Computed values

At the r²SCAN+rVV10 level, Y-doped tetragonal (P42/nmc) ZrO2 with Y on 6.25% of cation sites and compensating vacancies on 1.56% of O sites (clamped to the polar phase's (111) plane at +3% biaxial strain, in its own lowest orientation, one quasi-random Zr30Y2O63 cell) (remark: the tetragonal cell is distorted, and is tetragonal only on average) shows a volumetric mass density of 5.837 g/cm³ and an effective polar phonon frequency of 212 cm-1.